| crystal | system | method | remark | defect level (+1/0) above EV of a-Si₃N₄ [eV] | defect level (0/-1) above EV of a-Si₃N₄ [eV] |
|---|---|---|---|---|---|
| B on the Si site near the interface of SiO₂ on Si₃N₄ | 0.8 Å from interface 2 in a-SiO₂, coordinated by 1 N and 3 O | TASK | one site in one model; one charge is only metastable; the same calculation in HSE06 missed its lab check | -1.37 | -0.15 |